First-principles data

| Formula | Case | Functional | Average distance between the defect P atom and 3 neighboring O atoms [Å] | Length of the defect's F-Si bond [Å] |
|---|---|---|---|---|
| α-quartz SiO2 | P_Si-F_O, C1 geometry, q = 0 | HSE06 at r2SCAN's lattice | 1.619 | 1.570 |